Simulation summary

rVV10 gives ReLi2Cl6 (R-3) (remark: not the ground state; doubtful) an electron band mass of 2.25 mₑ. r²SCAN gives InAlB2N4 (Pm) (+3% biaxial strain in the (010) plane) an electron band mass of 0.29 mₑ.